Computed values

LDA predicts that Zr$_2$HfBa$_3$P$_6$ [C2/m] (remark: doubtful: it includes the strain energy of another functional's geometry) has an excess enthalpy over a mechanical mixture of R$\bar{3}$m BaZrP$_2$ and R$\bar{3}$m BaHfP$_2$ of 0.389 meV per atom.